reaction Ru(Me-amd)2(CO)* → Ru(Me-amd)2* + CO* on Ru(10-11), Me-amd: N,N'-dimethylacetamidinate
functional: rev-vdW-DF2
remark: this method missed its lab check
activation energy from the adsorbed reactant: 0.25 eV

reaction SiHOCH(CH2N(CH3)2)(CH3)* → SiOCH(CH2N(CH3)2)(CH3)* + H* on Ni/Si-terminated NiSi(010) (axes b < a < c)
functional: optB88-vdW//rev-vdW-DF2
remark: the same calculation in rev-vdW-DF2 missed its lab check; the surface itself rearranges; the barrier may be too low, as DFT didn't follow the whole path
activation energy from the adsorbed reactant: 0.68 eV

SiF3* → SiF2* + F* on C49 TiSi2(021) (Si-terminated, a < c < b setting)
functional: optB88-vdW//rev-vdW-DF2
remark: the same calculation in rev-vdW-DF2 missed its lab check
activation energy from the adsorbed reactant: 0.79 eV

the reaction C6H6* → CHCHCHCHCHCH* on Ni(111)
functional: rev-vdW-DF2
remark: this method missed its lab check
activation energy from the adsorbed reactant: 1.14 eV
transition-state energy referenced to the vapour-phase reactant: -0.65 eV

splitting of adsorbed CH3CH2CH3 into adsorbed CH3CH2CH2 and one hydrogen adatom on the silicon-terminated (210) face of TiSi (axis lengths b < c < a)
functional: r2SCAN+rVV10//rev-vdW-DF2
remark: the same calculation in rev-vdW-DF2 missed its lab check
activation energy from the adsorbed reactant: 1.12 eV
transition-state energy referenced to the vapour-phase reactant: 0.65 eV

reaction N2H4* → 2 NH2* on Ir(111) precovered with 1.9 (MeCp) per nm², in-plane cell area 1.61 nm²
functional: r2SCAN+rVV10//rev-vdW-DF2
remark: the same calculation in rev-vdW-DF2 missed its lab check on clean surfaces' barriers
activation energy from the adsorbed reactant: 0.35 eV
reverse barrier referenced to the products adsorbed separately: 1.52 eV

reaction Al(N(CH3)2)(Cp)* → Al(Cp)* + N(CH3)2* on Al-terminated RuAl(100)
functional: rev-vdW-DF2
remark: this method missed its lab check
activation energy from the adsorbed reactant: 1.03 eV

dissociation of adsorbed Ta(NH2)(HF)F2 to adsorbed Ta(NH2)F2 and HF on N-terminated ε-TaN(10-11)
functional: RPBE//rev-vdW-DF2
remark: a reactant or product has no intact minimum; the top lies below the separated reactants or products
activation energy from the adsorbed reactant: -0.01 eV

B–N bond scission in BN* to give B* and N* on CsCl-structured RuSi(110) with mixed Ru/Si termination
functional: r2SCAN+rVV10//rev-vdW-DF2
remark: the same calculation in rev-vdW-DF2 missed its lab check; the surface itself rearranges; only an estimate, as no saddle converged
activation energy from the adsorbed reactant: 1.55 eV

the reaction CH3N(CH2)CH3* → CH3N(CH2)CH2* + H* on Al/Ir-terminated IrAl(110)
functional: rev-vdW-DF2
remark: this method missed its lab check
activation energy from the adsorbed reactant: 0.53 eV

reaction P2* → 2 P* on Si-terminated MnP-type RhSi(011) (axes b < a < c)
functional: rev-vdW-DF2
remark: this method missed its lab check
activation energy from the adsorbed reactant: 0.37 eV

*CHNH → *HCN + *H on the Si/Ti-terminated Ti5Si3(0001) facet
functional: r2SCAN+rVV10//rev-vdW-DF2
remark: the same calculation in rev-vdW-DF2 missed its lab check; run without spin, with rev-vdW-DF2's change with spin added; the program warned about an electronic state
activation energy from the adsorbed reactant: 0.79 eV

hydrogen transfer from adsorbed CH2C to the Si-terminated (10-11) surface of hexagonal MoSi2 to form adsorbed CHC
functional: RPBE//rev-vdW-DF2
activation energy from the adsorbed reactant: 1.57 eV

dissociation of adsorbed CH3C(O)CHC(CH2)O into adsorbed CH3C(O)CHCCH2 and O on Mo(321)
functional: optB88-vdW//rev-vdW-DF2
remark: the same calculation in rev-vdW-DF2 missed its lab check
activation energy from the adsorbed reactant: 0.59 eV

decomposition of adsorbed Al(N(CH3)2)2(Me-amd) to adsorbed Al(N(CH3)2)(Me-amd) and N(CH3)2 on the (110) surface of CoAl terminated by aluminum and cobalt, Me-amd: N,N'-dimethylacetamidinate
functional: r2SCAN+rVV10//rev-vdW-DF2
remark: the same calculation in rev-vdW-DF2 missed its lab check; the program warned about an electronic state; a lower path, on which other bonds change too, may exist; the slab's lower magnetic state isn't used
activation energy from the adsorbed reactant: 0.53 eV
transition-state energy referenced to the vapour-phase reactant: -1.94 eV

the reaction SiCl3OCH3* → CH3O* + SiCl3* on Si-terminated TaSi2(10-12)
functional: r2SCAN+rVV10//rev-vdW-DF2
remark: the same calculation in rev-vdW-DF2 missed its lab check; DFT didn't follow the whole path
activation energy from the adsorbed reactant: 0.46 eV
transition-state energy referenced to the vapour-phase reactant: -0.06 eV